First-principles data

Crystal & Symmetry & Theory & Result \\
\hline
AgTaSe$_3$ & Cmcm, orthorhombic & r²SCAN & L* 69; color coordinate a* 1; yellowness (b*) -3; colour coordinate C* (CIELAB) 3 \\
double perovskite Ca$_2$FeTaO$_6$ & - & r2SCAN+U & shear modulus 95.0 GPa; tensile modulus 242 GPa; Poisson's coefficient ν 0.27; crystal density 5.86 g/cm3; bulk modulus (K) 177 GPa; universal anisotropic index 0.04 \\
Rb$_4$AgAuP$_2$ & C2/m, monoclinic & r2SCAN+rVV10 shifted to the HSE06 gap & theoretical offset of the absorption onset above the band gap 0.52 eV; lowest photon energy with direct absorption coefficient α$_{dir}$ ≥ 10 μm⁻¹ 2.45 eV; direct absorption coefficient at 589 nm 0.61 per μm; ideal PCE at 0.5 μm absorber thickness (direct transitions only) 19.5 % \\
Zr$_3$NiPt$_2$Ga$_2$Al & Amm2, orthorhombic & r²SCAN & L* 78; color coordinate a* 1; yellowness (b*) 4; colour coordinate C* (CIELAB) 4 \\
Ag4As & I4/m & r²SCAN & ε′(633 nm) -5.6; ε″(633 nm) 21 \\
V$_3$MoRu$_2$ & P4/mmm, tetragonal & r²SCAN & magnitude of e²qQ/h at the Ru site 31.9 MHz; highest nuclear quadrupole resonance frequency of ruthenium 9.56 MHz \\
Y6AuSe5 & C2/m & r²SCAN & bare intraband plasma frequency ħω_p 2.35 eV; minimum Drude plasma frequency over polarization directions 2.22 eV; energy of the lowest-lying plasmon 15.30 eV; plasmonic FOM (−Re ε/Im ε) at 633 nm 0.32; solar absorptance α$_s$ (opaque) 53 %; T$_{vis}$ of a 10 nm film 52 % \\
MgSi$_{23}$ & Pm$\bar{3}$n, cubic & r²SCAN & 3p-projected electron count per Si site in the occupied bands 2.8; occupied Si 3p band centre relative to E$_F$ -4.14 eV \\
Sr$_2$NiCuGe$_4$ & Amm2, orthorhombic & r²SCAN & average imaginary part of the interband relative permittivity (800–2500 nm) 29 \\
Na4MgIn3 & P-4m2 & r²SCAN & theoretical E$_{gap}$ 0.00 eV \\
Ni$_2$AuGa$_2$ & P4/mbm, tetragonal & r²SCAN & magnitude of e²qQ/h at the Ga site 12.8 MHz; highest nuclear quadrupole resonance frequency of gallium 6.49 MHz \\
Ca$_3$Cu$_3$(PO$_4$)$_4$ & P2$_1$/c, monoclinic & r²SCAN & theoretical E$_g$^dir 1.47 eV \\